Simulation summary

Within PET-OMat-S (machine-learned potential), Ag2BeSnTe4 (space group I-4) is found to have a V/N of 31.0 Å^3/atom.

As substituting for Te in SbTeBr (space group P3m1) (1 in 9) was studied in MS1 (remark: doubtful: it includes the strain energy of another functional's geometry), where its substitution energy equals 1.03 eV.

Within PBEsol, the (11-20) facet of AgAsO3 (space group R-3) (9.8 Å film) is found to have a calculated min. direct gap of 0.949 eV.

Within MACE-MPA-0 (machine-learned potential), C substituting for O (next to 2 Zr) in Ruddlesden-Popper Ba2ZrO4 (space group I4/mmm) (1 in 20) is found to have a substitution energy of 7.75 eV.

Li_i[0] in CuIn5Se8 (space group C2) (28-atom cell, from the pure elements) was studied in WC (remark: doubtful: it includes the strain energy of another functional's geometry), where its formation enthalpy equals -0.64 eV.

Within r2SCAN, the (001) facet of HgPb2S3 (space group C2/m) (12.0 Å film) is found to have an ionization potential of 4.65 eV.

Within PBEsol, AuLaZn2 (space group Cmcm) is found to have a bulk modulus of 86 GPa.

Within HSE06, a (11-20) film of RbBS2 (about 8 Å thick, with Na for the outermost Rb) is found to have a calculated min. direct gap of 3.919 eV.